monoclinic VWNbO6 (Cm) by DFT-PBE → total magnetic moment per atom 0.24 μB/atom
rhombohedral CrZrCN (R3m), lattice parameters set to CrTiCN values by DFT-PBE → total magnetic moment per atom 0.42 μB/atom
hexagonal TaMnB4 (P63mc), alternating spin-up and spin-down (0001) planes by DFT-PBEsol → total magnetic moment per atom 0.00 μB/atom
orthorhombic CdMnTe2 (Pmmm), shear strain of +3.6% between the [010] and [100] directions by DFT-PBEsol → total magnetic moment per atom 0.00 μB/atom
WVS2Se2 (P-6m2), on the lattice of WMoS2Se2 by DFT (LDA) (remark: doubtful: the smearing may have much effect on the result) → total magnetic moment per atom 0.00 μB/atom
orthorhombic Fe3Ni3Si2 (Pmmm), biaxially strained by -2% in the (100) plane by DFT (LDA) → total magnetic moment per atom 0.77 μB/atom
orthorhombic Fe5Ir7B3 (Pmma) by DFT-PBE → total magnetic moment per atom 0.00 μB/atom
rhombohedral CaRu2HfO6 (R32) by DFT-PBEsol → total magnetic moment per atom 0.19 μB/atom
tetragonal Cr2TeO6 (P42/mnm), biaxially strained by +1.5% in the (001) plane by DFT-PBE (remark: not the ground state) → total magnetic moment per atom 0.67 μB/atom
tetragonal Ti2Co2Cd (P4/mbm) by DFT-PBE → total magnetic moment per atom 0.00 μB/atom
hexagonal Gd8CoAl3 (P63mc) by PBE+U → total magnetic moment per atom 4.84 μB/atom
trigonal HgMnSeTe (P3m1) by DFT-PBEsol → total magnetic moment per atom 1.25 μB/atom
FeCo3PtNi3 (P-4m2), +1.6% uniaxial strain along [001] by DFT-PBE → total magnetic moment per atom 1.24 μB/atom
orthorhombic PVO4 (Cmcm) by DFT-r2SCAN → total magnetic moment per atom 0.00 μB/atom
hexagonal Li8CoS6 (P63cm) by DFT-PBE → total magnetic moment per atom 0.29 μB/atom
TiZn2 (P63/mmc), -1.5% uniaxial strain along [11-20] by revPBE → total magnetic moment per atom 0.42 μB/atom